First-principles data

(321) tetragonal Mo5Si3 surface in I4/mcm, #140 by DFT-r2SCAN -> work function 4.39 eV